HSE06 predicts that ordered Sr0.5Ca1.5NF in R-3m has a formation energy of -2.00 eV per atom. r2SCAN gives Al17O21N3 in P1 a formation energy of -3.01 eV per atom. r2SCAN predicts that Ni2ZrSc2 in C2/m has a formation energy of -0.36 eV per atom. r2SCAN+rVV10 predicts that MgZnGa2Al2Te2Se6 in C2 has a formation energy of -0.85 eV per atom. HSEsol gives BiCs20As3S16F8 in Amm2 a formation energy of -1.52 eV per atom. r2SCAN gives β-molybdenum diboride in R-3m a formation energy of -0.45 eV per atom. Experimentally, MoB2 (hexagonal, P6/mmm) has a formation enthalpy of -96.3 kJ/mol (298 K). r2SCAN predicts that V5TaAl4Ga3Zn10CuN24 in P1 has a formation energy of -0.76 eV per atom. OFR2 gives Heusler ZnNi2Ge a formation energy of -0.21 eV per atom.